DFT results

formula	method	remark	formation energy (against CH4(g) and H2(g)) [eV]
CCCCC surface species on an Al3Ti(110) slab with aluminum termination	r2SCAN+rVV10//rev-vdW-DF2	the same calculation in rev-vdW-DF2 missed its lab check	9.40